{"compound": "BaTeS3", "space_group": "Pnma", "method": "r2SCAN + spin-orbit coupling", "intrinsic Seebeck coefficient along the b axis at 900 K [uV/K]": -415, "intrinsic Seebeck coefficient along the c axis at 900 K [uV/K]": 530}
{"compound": "Ti4Co2In5", "space_group": "P2/m", "method": "DFT-r2SCAN", "mean spins by Hirshfeld partitioning (Co) [μB]": 0.95}
{"compound": "FrPoF6", "space_group": "R-3m", "method": "DFT-HSE06", "computed lowest direct bandgap [eV]": 1.71, "computed Eg^SOC [eV]": 1.58}
{"compound": "Mg2FeRuO6", "space_group": "R3", "method": "r2SCAN+U", "u_rms of O along c at 298 K [Å]": 0.073, "r.m.s. amplitude of thermal vibration of O transverse to the c-axis at T = 298 K [Å]": 0.069}
{"compound": "LaCo", "space_group": "R-3m", "method": "r2SCAN+rVV10", "elastic anisotropy (universal index)": 0.71}
{"compound": "TiSi2 (010) [Cmcm]/MgIn2S4 (100) stack", "method": "r2SCAN+rVV10", "shortest nearest-neighbor distance across the interface [Å]": 2.48}
{"compound": "SrTiSi2O7", "space_group": "Cmcm", "system": "neutral Si vacancy, Si-rich", "method": "DFT-r2SCAN", "defect formation energy without geometry optimisation [eV]": 16.06, "total magnetic moment change ΔM [μ_B]": 2}
{"compound": "P-6m2 MoC(11-20) on P3221 SiO2(10-10)", "method": "r2SCAN+rVV10 with HSE06 band edges", "remark": "this method failed a lab check: a barrier's change between two metals on one substrate", "electron injection barrier [eV]": 3.13, "hole injection barrier [eV]": 4.73}